## β-Al2Te3 (P21/c)
r2SCAN+rVV10 and r2SCAN results
hole Frohlich coupling: 0.970
hole polaron binding: 31 meV
hole polaron mass: 1.8 m_e

## GeSiS$_{3}$ (P2$_{1}$/c, no. 14)
r2SCAN+rVV10 and r2SCAN results
hole Frohlich coupling: 2.49
hole polaron binding: 79 meV
hole polaron mass: 3.7 m_e

## MgZn$_{2}$WO$_{6}$ (R3, no. 146)
r2SCAN results
hole Frohlich coupling: 3.84
hole polaron binding: 278 meV
hole polaron mass: 6.6 m_e

## monoclinic Cu2SiS3 (Cc)
r2SCAN results
hole Frohlich coupling: 0.464
hole polaron binding: 23 meV
hole polaron mass: 1.3 m_e